First-principles data

## Pt6Ni5Al (C2/m, no. 12)
OFR2 results
density of states within about 0.4 eV of the Fermi level: 1.172 states/eV per atom
spin polarisation near the Fermi level: -42.11 %
largest spin moment on one atom: 0.756 μB

## HfZrTiIn (Pmmm, no. 47)
DFT (r2SCAN) results
density of states within about 0.4 eV of the Fermi level: 1.004 states/eV per atom
energy of mixing from HfTi2In and HfZr2In in the P4/mmm structure: 10.69 meV/atom

## Sc2C (P-3m1), Si substituting for C, 1 in 9
DFT (LDA) results
density of states within about 0.4 eV of the Fermi level: 0.900 states/eV per atom

## Ti2SnN (P63/mmc, no. 194), substitutional arsenic on the tin site (AsSn), 1/8 substitution
DFT (r2SCAN) results
density of states within about 0.4 eV of the Fermi level: 0.632 states/eV per atom

## La2IrPd3Ga4 (P-4m2, no. 115), neutral palladium interstitial (Pd_i), 30 atoms/cell
r2SCAN+SOC results
density of states within about 0.4 eV of the Fermi level: 0.542 states/eV per atom

## NiCu15 (P-6m2, no. 187), neutral missing copper atom (VCu) (site 2 of 5), 48 atoms/cell
DFT (PBEsol) results
density of states within about 0.4 eV of the Fermi level: 0.377 states/eV per atom

## La2RhPtP2 (P3m1)
DFT (r2SCAN) results
density of states within about 0.4 eV of the Fermi level: 0.410 states/eV per atom

## Sn3Ge4Si5 (P1, no. 1)
LAK results
density of states within about 0.4 eV of the Fermi level: 0.044 states/eV per atom

## Be12W (I4/mmm)
HISS+SOC results
density of states within about 0.4 eV of the Fermi level: 0.109 states/eV per atom

## VMnRuCo (F-43m, no. 216)
DFT (r2SCAN) results
density of states within about 0.4 eV of the Fermi level: 0.485 states/eV per atom
spin polarisation near the Fermi level: 55.66 %
largest spin moment on one atom: 3.594 μB

## Y5Ir2Pb (Fmmm, no. 69), neutral missing iridium atom (VIr) (site 2 of 2), 32 atoms/cell
DFT (PBEsol) results
density of states within about 0.4 eV of the Fermi level: 0.971 states/eV per atom

## In6P2As3Sb (P3m1, no. 156)
r2SCAN+SOC results
density of states within about 0.4 eV of the Fermi level: 0.426 states/eV per atom

## Li2ZnSi (P-3m1, no. 164), substitutional aluminum on the zinc site (AlZn), 1/18 substitution
DFT (PBEsol) results
density of states within about 0.4 eV of the Fermi level: 0.086 states/eV per atom

## CaPt7Sb2P2 (I4/mmm, no. 139), neutral antimony-on-platinum antisite (SbPt) (6-fold site), 24 atoms/cell
DFT (r2SCAN) results
remark: doubtful: the average over energy may be far from the value at the Fermi level itself, and can even change the other way
density of states within about 0.4 eV of the Fermi level: 0.349 states/eV per atom

## Sc3As2Te (P63/mmc), Br substituting for Te, 1 in 8
DFT (LDA) results
density of states within about 0.4 eV of the Fermi level: 0.330 states/eV per atom

## VRhSb (F-43m, no. 216), neutral missing vanadium atom (Va_V), 24 atoms/cell
DFT (r2SCAN) results
remark: doubtful
density of states within about 0.4 eV of the Fermi level: 0.538 states/eV per atom
spin polarisation near the Fermi level: 61.56 %
net spin moment of the cell: 3 μB
largest spin moment on one atom: 1.139 μB